Computed values

Compound; Case; Method; ZPE(TS) − ZPE(adsorbed reactants) [eV]; Zero-point energy of the transition state relative to that of the isolated reactants [eV]; ZPE correction to E_ads (before reaction) [eV]; ZPE(separated products) − ZPE(separated reactants) [eV]
SiO2(101) (α-cristobalite, 4.9 single silanols/nm²); "reaction Si-O-H* + LaCp3 → Si-O-La(C5H5)2* + CpH (next cycle's ligand exchange; following O-H* + SiCl4 → O-SiCl3* + HCl and then O-SiCl3* + H2O → O-SiCl2(OH)* + HCl and then O-SiCl2(OH)* + H2O → O-SiCl(OH)2* + HCl and then O-SiCl(OH)2* + H2O → O-Si(OH)3* + HCl; the grafted Si is bonded to one O of the surface), simulation cell of area 1.63 nm²"; r2SCAN+rVV10; -0.14; -0.12; 0.02; -0.03